DFT results

Sr3U4N9 [R3] by HSE06 hybrid DFT -> calculated band gap Eg 1.12 eV
EuLaI4 [C2/c] by HSE06 hybrid DFT (remark: HSE06's gap comes out well under the semilocal one, so its electrons may have settled in another state) -> calculated band gap Eg 0.00 eV
Pt4Sc7Y3 [C2/m] by r2SCAN meta-GGA -> calculated band gap Eg 0.00 eV
CuCs2F4 [I4/mmm] by HSE06 hybrid DFT -> calculated band gap Eg 5.13 eV
GdBr2F [P63/mmc] by HSE06 hybrid DFT -> calculated band gap Eg 4.70 eV
ordered Cs0.5Rb0.125K0.375F [R-3m] by r2SCAN meta-GGA -> calculated band gap Eg 6.34 eV
LaSeS [I4/mmm] by HSE06 hybrid DFT -> calculated band gap Eg 0.00 eV
In3TlCs2F12 [R-3m] by HSE06 hybrid DFT -> calculated band gap Eg 5.24 eV
NpPm3Cs3S8 [R-3m] by r2SCAN+rVV10 (remark: 4f levels left out) -> calculated band gap Eg 1.11 eV
SnPdRuMg [F-43m] by r2SCAN meta-GGA -> calculated band gap Eg 0.00 eV
MoMnRa2O6 [Fm-3m] by HSE06 hybrid DFT -> calculated band gap Eg 2.71 eV
BeSeO3·H2O [P212121] by HSE06 hybrid DFT -> calculated band gap Eg 6.58 eV